DFT results

* the gas-phase dissociative electron attachment e⁻ + InMe3(NHMe2) → InMe3⁻ + HNMe2: B2GP-PLYP-D3(BJ)//ωB97X-D3(BJ) (remark: not checked against measurements) thermochemical onset at 0 K 0.63 eV
* ScF2 + F⁻ channel of DEA to gaseous ScF3: PBE0-D3(BJ)//ωB97X-D3(BJ) (remark: not checked against measurements) thermochemical onset at 0 K 3.42 eV
* reaction Ir(NH3)(g) + e⁻ → Ir⁻(g) + NH3(g): B2GP-PLYP-D3(BJ)//ωB97X-D3(BJ) (remark: not checked against measurements; spin-contaminated) thermochemical onset at 0 K -0.51 eV
* gas-phase EI fragmentation CoOBr2 + e⁻ → [CoBr2]⁺ + O + 2e⁻: CCSD(T)//ωB97X-D3(BJ) (remark: not checked against measurements; some of this molecule's thresholds have a large triples correction; a ground state's spin is unsure) thermochemical onset at 0 K 12.28 eV
* the gas-phase dissociative electron attachment e⁻ + HfCp(NMe2)3 → HfCp(NMe2)2⁻ + NMe2: B2GP-PLYP-D3(BJ)//ωB97X-D3(BJ) (remark: not checked against measurements) thermochemical onset at 0 K 3.88 eV
* the gas-phase ion-pair formation e⁻ + W(OH)4 → W(OH)3⁺ + OH⁻ + e⁻: r2SCAN-D4//ωB97X-D3(BJ) (remark: not checked against measurements) thermochemical onset at 0 K 9.20 eV
* O⁺ fragment ion production via e⁻ + HfOI → HfI + O⁺ + 2e⁻ in the gas phase: ωB97M-V//ωB97X-D3(BJ) (remark: not checked against measurements) thermochemical onset at 0 K 21.26 eV
* gas-phase EI fragmentation TaI4 + e⁻ → [TaI3]⁺ + I + 2e⁻: CCSD(T)//ωB97X-D3(BJ) (remark: not checked against measurements; includes a large, rough spin-orbit shift) thermochemical onset at 0 K 9.96 eV